Relaxed structures from a DFT study of SiHCl3 adsorbed on hydroxylated bixbyite In2O3(111), with 3.4 bridging OH per nm²

They can include metastable forms and reference structures, such as a clean host or a free molecule. Learned potentials proposed many of the starting structures, and made any amorphous part.

A slab (Cl3H13In48O78Si), relaxed in r2SCAN+rVV10 with the first 49 atoms held:
143
Lattice="14.3236 0 0 -7.1618 12.4046 0 0 0 32" pbc="T T F"
H 4.276 0.312 5.001
H 11.913 3.546 5
H 5.291 8.563 5
H 0.086 6.326 5.257
H -1.729 9.163 5.256
H 1.632 9.319 5.257
O 4.125 0.157 5.938
O 12.12 3.493 5.937
O 5.232 8.755 5.94
O -0.043 6.332 6.211
O 1.694 9.202 6.211
O -1.659 9.272 6.21
O 3.449 5.996 6.622
O -3.696 6.417 6.621
O 0.241 12.394 6.621
O 8.838 3.029 6.812
O 5.363 3.233 6.812
O 7.277 6.14 6.812
O 10.528 0.131 6.859
O 2.008 3.218 6.858
O 8.942 9.053 6.859
In -1.904 5.331 7.169
In 3.492 8.091 7.17
In -1.595 11.385 7.169
In 3.666 1.933 7.328
In 7.031 1.986 7.265
In 10.812 2.209 7.328
In 9.084 5.096 7.264
In 5.364 5.319 7.264
In 7 8.26 7.328
In -0.003 8.269 7.389
In 1.7 5.216 7.525
In -3.497 8.32 7.525
In 1.79 11.269 7.525
In 0.347 2.245 7.673
In -5.394 10.978 7.673
In 5.04 11.583 7.672
O 1.87 0.644 7.817
O 12.826 1.298 7.816
O 6.782 10.46 7.818
O -0.257 4.351 8.133
O 3.517 10.007 8.134
O -3.268 10.448 8.133
O 5.279 0.783 8.196
O 11.002 4.181 8.196
O 5.197 7.437 8.195
O -1.653 7.294 8.305
O 1.667 7.327 8.305
O -0.021 10.185 8.306
O 7.325 2.223 9.338
O 5.449 4.942 9.325
O 8.715 5.181 9.333
O 10.546 1.829 9.55
O 3.476 2.352 9.519
O 7.45 8.208 9.522
O 1.945 4.89 9.683
O -3.905 8.272 9.688
O 1.951 11.653 9.71
O 0.299 2.027 9.839
O -5.553 11.139 9.839
O 5.262 11.648 9.845
In 2.057 0.872 10.152
In 5.397 1.306 10.19
In 12.55 1.347 10.158
In 10.493 4.022 10.208
In 5.565 7.073 10.208
In 6.891 10.18 10.165
In 0.008 4.15 10.304
In -3.577 10.329 10.31
In 3.575 10.342 10.324
In 7.158 4.116 10.367
In 8.769 1.185 10.535
In 3.814 4.23 10.46
In 1.783 6.938 10.454
In 8.903 6.97 10.456
In -2.066 7.379 10.455
In 0.26 10.488 10.454
O -0.284 6.257 10.767
O 1.875 9.042 10.786
O -1.599 9.543 10.785
O -1.919 3.392 10.921
O -3.264 12.388 10.948
O 5.192 9.043 10.951
O 6.854 0.064 11.117
O 10.825 5.902 11.12
O 3.759 6.435 11.125
O 5.583 3.048 11.374
O 8.879 3.26 11.394
O 6.994 6.016 11.37
O 12.689 0.946 12.293
O 1.642 0.999 12.288
O 7.22 10.475 12.283
O 0.279 3.97 12.478
O 3.314 4.094 12.463
O 9.024 7.47 12.453
O -3.881 10.187 12.472
O 3.598 10.683 12.501
O 9.09 0.742 12.622
O -1.895 7.599 12.728
O 1.483 7.013 12.801
O 0.347 10.267 12.855
In -0.341 6.059 12.959
In 2.101 9.109 12.959
In -1.799 9.645 12.973
In -1.658 3.096 13.079
In 5.37 9.425 13.123
In -3.744 12.349 13.091
In 7.187 0.08 13.245
In -7.133 12.395 13.201
In 3.494 6.079 13.329
In 10.647 6.326 13.318
In 5.195 3.2 13.446
In 7.278 6.289 13.446
In 8.75 9.283 13.447
In 10.956 0.212 13.464
In 1.886 2.952 13.473
In 8.951 2.956 13.486
O -1.985 5.083 13.783
O 3.784 8.155 13.761
O -1.884 11.606 13.802
O 7.009 2.144 13.857
O 10.911 2.342 13.903
O 8.944 5.045 13.884
O 5.457 5.255 13.886
O 3.663 1.842 14.025
O 6.917 8.294 14.025
O 5.606 11.385 14.335
O 0.042 1.95 14.389
O -5.457 11.414 14.384
O 2.172 4.808 14.686
O -4.11 8.115 14.663
H -1.087 11.539 15.077
H -0.109 1.962 15.341
H 1.63 9.628 15.332
H 5.437 11.36 15.285
H -5.404 11.54 15.337
O -0.161 11.597 15.541
H 2.285 4.819 15.641
H -4.133 8.039 15.621
Cl -1.025 8.771 15.72
Cl 2.925 12.092 15.728
Si 0.481 10.205 16.048
Cl 0.861 10.201 18.034

A slab (Cl3H13In48O78Si), relaxed in r2SCAN+rVV10 with the first 49 atoms held:
143
Lattice="14.3236 0 0 -7.1618 12.4046 0 0 0 32" pbc="T T F"
H 4.276 0.312 5.001
H 11.913 3.546 5
H 5.291 8.563 5
H 0.086 6.326 5.257
H -1.729 9.163 5.256
H 1.632 9.319 5.257
O 4.125 0.157 5.938
O 12.12 3.493 5.937
O 5.232 8.755 5.94
O -0.043 6.332 6.211
O 1.694 9.202 6.211
O -1.659 9.272 6.21
O 3.449 5.996 6.622
O -3.696 6.417 6.621
O 0.241 12.394 6.621
O 8.838 3.029 6.812
O 5.363 3.233 6.812
O 7.277 6.14 6.812
O 10.528 0.131 6.859
O 2.008 3.218 6.858
O 8.942 9.053 6.859
In -1.904 5.331 7.169
In 3.492 8.091 7.17
In -1.595 11.385 7.169
In 3.666 1.933 7.328
In 7.031 1.986 7.265
In 10.812 2.209 7.328
In 9.084 5.096 7.264
In 5.364 5.319 7.264
In 7 8.26 7.328
In -0.003 8.269 7.389
In 1.7 5.216 7.525
In -3.497 8.32 7.525
In 1.79 11.269 7.525
In 0.347 2.245 7.673
In -5.394 10.978 7.673
In 5.04 11.583 7.672
O 1.87 0.644 7.817
O 12.826 1.298 7.816
O 6.782 10.46 7.818
O -0.257 4.351 8.133
O 3.517 10.007 8.134
O -3.268 10.448 8.133
O 5.279 0.783 8.196
O 11.002 4.181 8.196
O 5.197 7.437 8.195
O -1.653 7.294 8.305
O 1.667 7.327 8.305
O -0.021 10.185 8.306
O 7.304 2.239 9.33
O 5.443 4.947 9.327
O 8.706 5.211 9.319
O 10.558 1.839 9.51
O 3.48 2.336 9.529
O 7.448 8.22 9.52
O 1.947 4.882 9.686
O -3.9 8.282 9.695
O 1.94 11.648 9.69
O 0.292 2.017 9.84
O 5.258 11.645 9.848
O -5.542 11.133 9.856
In 2.055 0.87 10.156
In 5.415 1.292 10.208
In 12.539 1.343 10.164
In 10.502 4.042 10.199
In 5.559 7.072 10.207
In 6.889 10.183 10.172
In 0.006 4.133 10.307
In -3.563 10.327 10.32
In 3.564 10.337 10.32
In 8.768 1.21 10.441
In 7.157 4.141 10.367
In 3.814 4.221 10.467
In 1.782 6.934 10.461
In 8.898 6.985 10.457
In -2.063 7.358 10.451
In 0.253 10.498 10.462
O -0.282 6.236 10.763
O 1.87 9.039 10.798
O -1.602 9.519 10.793
O -1.931 3.38 10.941
O 5.188 9.04 10.943
O -3.253 12.382 10.971
O 10.816 5.913 11.117
O 3.757 6.429 11.136
O 6.856 0.056 11.184
O 5.587 3.054 11.364
O 8.886 3.324 11.356
O 6.994 6.038 11.375
O 12.659 0.938 12.306
O 1.626 0.984 12.291
O 7.198 10.48 12.307
O 9.208 0.857 12.418
O 9.031 7.513 12.444
O 0.275 3.932 12.478
O 3.328 4.075 12.474
O 3.601 10.66 12.493
O -3.794 10.236 12.551
O -1.883 7.53 12.732
O 1.473 6.996 12.809
O 0.317 10.243 12.817
In -0.34 6.003 12.956
In 2.076 9.11 12.987
In -1.752 9.575 12.976
In -1.681 3.048 13.107
In 5.35 9.404 13.105
In -3.753 12.349 13.09
In 7.153 12.396 13.214
In 7.442 0.066 13.318
In 3.492 6.063 13.335
In 10.644 6.322 13.326
In 9.003 2.971 13.434
In 5.247 3.172 13.441
In 10.878 0.181 13.466
In 1.895 2.932 13.465
In 7.284 6.297 13.453
In 8.758 9.29 13.489
O 7.085 2.146 13.806
O -2.001 5.032 13.778
O 3.762 8.149 13.777
O 8.955 5.049 13.854
O 5.468 5.239 13.88
O 3.694 1.804 13.991
O 10.911 2.272 14.037
O 6.897 8.301 14.02
O -1.706 11.681 14.043
O 0.047 1.933 14.4
O -5.504 11.412 14.373
O 5.473 11.452 14.401
O 1.969 11.949 14.65
O 2.17 4.775 14.686
O -4.259 7.998 14.699
H -2.042 9.568 14.899
H -5.318 11.488 15.318
H -0.082 1.939 15.355
H 5.536 11.331 15.355
H -3.848 8.243 15.533
H 2.264 4.79 15.643
Si -1.607 10.979 15.568
H 1.829 11.908 15.601
Cl 0.057 9.833 16.229
Cl 6.233 0.345 16.54
Cl -3.377 10.788 16.71

A slab (Cl3H13In48O78Si), relaxed in r2SCAN+rVV10 with the first 49 atoms held:
143
Lattice="14.3236 0 0 -7.1618 12.4046 0 0 0 32" pbc="T T F"
H 4.276 0.312 5.001
H 11.913 3.546 5
H 5.291 8.563 5
H 0.086 6.326 5.257
H -1.729 9.163 5.256
H 1.632 9.319 5.257
O 4.125 0.157 5.938
O 12.12 3.493 5.937
O 5.232 8.755 5.94
O -0.043 6.332 6.211
O 1.694 9.202 6.211
O -1.659 9.272 6.21
O 3.449 5.996 6.622
O -3.696 6.417 6.621
O 0.241 12.394 6.621
O 8.838 3.029 6.812
O 5.363 3.233 6.812
O 7.277 6.14 6.812
O 10.528 0.131 6.859
O 2.008 3.218 6.858
O 8.942 9.053 6.859
In -1.904 5.331 7.169
In 3.492 8.091 7.17
In -1.595 11.385 7.169
In 3.666 1.933 7.328
In 7.031 1.986 7.265
In 10.812 2.209 7.328
In 9.084 5.096 7.264
In 5.364 5.319 7.264
In 7 8.26 7.328
In -0.003 8.269 7.389
In 1.7 5.216 7.525
In -3.497 8.32 7.525
In 1.79 11.269 7.525
In 0.347 2.245 7.673
In -5.394 10.978 7.673
In 5.04 11.583 7.672
O 1.87 0.644 7.817
O 12.826 1.298 7.816
O 6.782 10.46 7.818
O -0.257 4.351 8.133
O 3.517 10.007 8.134
O -3.268 10.448 8.133
O 5.279 0.783 8.196
O 11.002 4.181 8.196
O 5.197 7.437 8.195
O -1.653 7.294 8.305
O 1.667 7.327 8.305
O -0.021 10.185 8.306
O 7.331 2.211 9.36
O 5.47 4.955 9.356
O 8.727 5.19 9.36
O 3.494 2.37 9.529
O 10.54 1.817 9.567
O 7.458 8.208 9.561
O 1.948 4.905 9.694
O -3.88 8.277 9.725
O 1.929 11.635 9.725
O 0.304 2.034 9.843
O -5.558 11.151 9.84
O 5.236 11.643 9.858
In 2.063 0.88 10.141
In 12.564 1.35 10.127
In 5.4 1.333 10.179
In 10.493 3.995 10.193
In 5.581 7.075 10.213
In 6.883 10.194 10.15
In 0.01 4.151 10.304
In 3.549 10.331 10.329
In -3.559 10.354 10.284
In 7.179 4.125 10.386
In 0.176 10.494 10.368
In 3.814 4.246 10.46
In 1.781 6.955 10.46
In 8.919 6.991 10.517
In -2.037 7.381 10.462
In 8.77 1.166 10.555
O -0.262 6.265 10.815
O 3.924 0.005 10.933
O -1.92 3.385 10.947
O 5.171 9.046 10.957
O 1.739 9.098 10.959
O -1.598 9.531 10.97
O 6.847 0.024 11.147
O 10.838 5.877 11.094
O 3.754 6.463 11.146
O 5.643 3.031 11.423
O 8.898 3.227 11.434
O 7.041 6.049 11.418
O 12.71 0.938 12.272
O 1.665 1.016 12.291
O 7.185 10.48 12.299
O -4.043 10.283 12.381
O 0.311 3.951 12.481
O 3.357 4.084 12.476
O 3.59 10.647 12.541
O 9.145 7.457 12.596
O 9.005 0.669 12.707
O -1.917 7.491 12.783
O 1.527 6.985 12.895
In -0.297 6.007 13.002
In 2.242 8.998 13.048
In -1.627 3.034 13.091
In 5.424 9.408 13.12
In -3.704 12.363 13.069
In 0.051 0.002 13.201
In 7 0.232 13.25
In 10.7 6.13 13.232
In -2.242 9.479 13.172
In 10.98 0.196 13.358
In 3.543 6.045 13.362
In 1.916 2.931 13.472
In 8.969 2.939 13.515
In 5.205 3.229 13.476
In 7.314 6.287 13.499
In 8.721 9.336 13.472
O -1.791 11.446 13.732
O -1.943 4.989 13.832
O 3.931 8.09 13.818
O 8.984 5.014 13.936
O 5.501 5.259 13.938
O 3.717 1.815 14.034
O 7.016 2.19 14.004
O 10.914 2.246 13.973
O 6.972 8.302 14.08
O 0.04 1.945 14.401
O 5.548 11.446 14.359
O -5.471 11.472 14.406
O 1.086 10.089 14.495
O -3.789 8.78 14.646
O 2.225 4.748 14.718
H 2.193 11.355 15.109
H 5.495 11.377 15.319
H -0.113 1.958 15.353
H -5.423 11.625 15.357
O 2.882 12.003 15.384
H -3.669 8.996 15.576
H 2.309 4.755 15.675
H 9.578 0.336 15.799
Cl -0.787 8.071 15.797
Si 0.636 9.542 15.928
Cl 2.194 8.751 16.967
Cl -0.157 11.084 17.004

A slab (Cl3H13In48O78Si), relaxed in r2SCAN+rVV10 with the first 49 atoms held:
143
Lattice="14.3236 0 0 -7.1618 12.4046 0 0 0 32" pbc="T T F"
H 4.276 0.312 5.001
H 11.913 3.546 5
H 5.291 8.563 5
H 0.086 6.326 5.257
H -1.729 9.163 5.256
H 1.632 9.319 5.257
O 4.125 0.157 5.938
O 12.12 3.493 5.937
O 5.232 8.755 5.94
O -0.043 6.332 6.211
O 1.694 9.202 6.211
O -1.659 9.272 6.21
O 3.449 5.996 6.622
O -3.696 6.417 6.621
O 0.241 12.394 6.621
O 8.838 3.029 6.812
O 5.363 3.233 6.812
O 7.277 6.14 6.812
O 10.528 0.131 6.859
O 2.008 3.218 6.858
O 8.942 9.053 6.859
In -1.904 5.331 7.169
In 3.492 8.091 7.17
In -1.595 11.385 7.169
In 3.666 1.933 7.328
In 7.031 1.986 7.265
In 10.812 2.209 7.328
In 9.084 5.096 7.264
In 5.364 5.319 7.264
In 7 8.26 7.328
In -0.003 8.269 7.389
In 1.7 5.216 7.525
In -3.497 8.32 7.525
In 1.79 11.269 7.525
In 0.347 2.245 7.673
In -5.394 10.978 7.673
In 5.04 11.583 7.672
O 1.87 0.644 7.817
O 12.826 1.298 7.816
O 6.782 10.46 7.818
O -0.257 4.351 8.133
O 3.517 10.007 8.134
O -3.268 10.448 8.133
O 5.279 0.783 8.196
O 11.002 4.181 8.196
O 5.197 7.437 8.195
O -1.653 7.294 8.305
O 1.667 7.327 8.305
O -0.021 10.185 8.306
O 7.335 2.233 9.333
O 5.464 4.938 9.32
O 8.729 5.185 9.34
O 3.476 2.357 9.515
O 7.453 8.207 9.525
O 10.543 1.83 9.554
O 1.94 4.887 9.684
O -3.906 8.268 9.687
O 1.959 11.649 9.717
O 0.297 2.028 9.839
O -5.559 11.14 9.838
O 5.253 11.648 9.85
In 2.059 0.873 10.148
In 12.55 1.352 10.14
In 5.395 1.314 10.184
In 10.499 4.033 10.209
In 5.575 7.068 10.204
In 6.887 10.183 10.16
In 0.004 4.15 10.306
In -3.579 10.328 10.307
In 3.564 10.323 10.336
In 7.165 4.116 10.364
In 8.765 1.179 10.54
In 3.819 4.234 10.453
In 1.791 6.933 10.458
In 8.907 6.975 10.465
In -2.058 7.387 10.457
In 0.271 10.483 10.467
O -0.297 6.251 10.77
O 1.887 9.026 10.809
O -1.604 9.533 10.774
O -1.927 3.389 10.932
O 5.195 9.043 10.94
O -3.265 12.389 10.931
O 6.864 0.091 11.094
O 10.84 5.913 11.136
O 3.778 6.414 11.105
O 5.59 3.051 11.372
O 8.893 3.251 11.395
O 7.007 6.016 11.373
O 1.649 0.996 12.286
O 12.703 0.963 12.28
O 7.204 10.476 12.287
O 0.273 3.955 12.48
O 3.319 4.083 12.456
O 9.029 7.465 12.468
O -3.895 10.182 12.459
O 3.593 10.676 12.526
O 9.075 0.737 12.671
O 1.505 6.959 12.751
O -1.854 7.621 12.786
O 0.356 10.306 12.762
In -0.33 6.047 12.963
In 2.044 9.056 13.032
In -1.776 9.676 12.963
In -1.664 3.09 13.09
In 5.371 9.406 13.103
In -3.726 12.344 13.084
In 7.116 0.081 13.233
In -7.121 12.395 13.194
In 3.506 6.064 13.316
In -3.66 6.344 13.331
In 10.986 0.211 13.384
In 5.191 3.201 13.443
In 7.286 6.287 13.45
In 1.89 2.947 13.471
In 8.946 2.957 13.476
In 8.757 9.286 13.451
O 3.812 8.124 13.704
O -1.986 5.072 13.785
O -1.879 11.607 13.753
O 7.006 2.16 13.865
O 8.961 5.04 13.892
O 5.471 5.25 13.885
O 3.662 1.841 14.025
O 10.909 2.298 13.976
O 6.927 8.299 14.031
O 5.572 11.439 14.339
O 0.036 1.945 14.392
O -5.465 11.412 14.386
O 2.177 4.799 14.672
O -4.083 8.132 14.671
H 3.202 10.147 15.091
H -0.091 1.952 15.346
H 5.519 11.41 15.3
H -5.386 11.542 15.337
H 2.227 4.858 15.63
H -4.1 8.054 15.629
Cl 1.015 8.892 15.577
O 3.171 12.306 15.588
H 10.032 0.753 15.931
Si 2.289 10.871 15.99
Cl 0.441 11.933 15.958
Cl 2.718 10.538 17.959
